Computed values

Task: estimate the r²SCAN result for Mg1 Y8 (No. 69).
Answer: logarithmic volume derivative of the magnetic moment 0.68 and bulk modulus under hydrostatic loading 38.3 GPa